DFT results

HSE06 gives S on N's site in β-Si3N4 in P63/m (charge -2, spin 1/2, on the N site with 3 Si at a mean 1.74 Å, about C1 symmetry) (remark: this charge is never the stable one) a net spin on all the N atoms of 0.23 electrons, a net spin on all the S atoms of 0.14 electrons and a net spin on all the Si atoms of 0.63 electrons.